With r2SCAN+rVV10//rev-vdW-DF2, we obtain for NiCp(NO) adsorbed on Ni-terminated δ-Ni2Si(100) (axes b < a < c) precovered with 4.8 I per nm² (1.05 nm² cell) (remark: the same calculation in rev-vdW-DF2 missed its lab check on clean surfaces; an adsorbate's ring lies on the surface, and has nearly left its metal; it binds differently on the clean surface) a change in adsorption energy relative to the clean surface (positive = weaker binding) of 1.48 eV.
Calculations on CH3OH adsorbed on the MeCp-precovered Rh(111) surface (1.9 MeCp/nm²) (simulation cell of 1.57 nm² in the surface plane) with r2SCAN+rVV10//rev-vdW-DF2 (remark: the same calculation in rev-vdW-DF2 missed its lab check on clean surfaces; the slab's lower magnetic state isn't used; the clean surface's cell may differ in width; it binds differently on the clean surface) yield a change in adsorption energy relative to the clean surface (positive = weaker binding) of 0.23 eV.
With optB88-vdW//rev-vdW-DF2, we obtain for SiH4 adsorbed on Ni/Si-terminated NiSi(111) precovered with 6.9 Cl per nm² (1.16 nm² cell) (remark: the same calculation in rev-vdW-DF2 missed its lab check on clean surfaces; it binds differently on the clean surface) a change in adsorption energy relative to the clean surface (positive = weaker binding) of 0.01 eV.
Calculations on MoO2Br2 on B-precovered Mo(321) (16.2 B/nm²) (simulation cell of 1.11 nm² in the surface plane) with r2SCAN+rVV10//rev-vdW-DF2 (remark: the same calculation in rev-vdW-DF2 missed its lab check on clean surfaces; it may split as it lands; an adsorbed state may be short-lived; the search may have missed a lower arrangement of the layer) yield a change in adsorption energy relative to the clean surface (positive = weaker binding) of 3.50 eV.